Crystal; Symmetry; Theory; Result
monoclinic K3AcNp2Te6; C2/m, no. 12; r2SCAN+rVV10; "minimum Np–Te interatomic distance 3.19 angstrom; minimum Ac–Te interatomic distance 3.31 angstrom; minimum K–Te interatomic distance 3.45 angstrom"
AcMn3Cr4O12; Im-3; r2SCAN+U; "number of 5f electrons per actinium atom in filled states 0.5; band center ε_5f − E_VBM of occupied Ac states -3.54 eV; number of 2p electrons per oxygen atom in filled states 5.0; band center ε_2p − E_VBM of occupied O states -3.49 eV"